Calculated properties

With PBEsol on HSE06 bands + spin-orbit coupling, we obtain for AlBAs$_{2}$ in P$\bar{4}$m2 a hole mobility at 300 K (in the strained plane, on average) of 864.7 cm²/(V s).
Calculations on TiSiC$_{2}$ in P$\bar{4}$m2 (-2.4% biaxial strain in the (110) plane) with PBEsol on HSE06 bands + spin-orbit coupling yield a hole mobility at 300 K (in the strained plane, on average) of 119.5 cm²/(V s).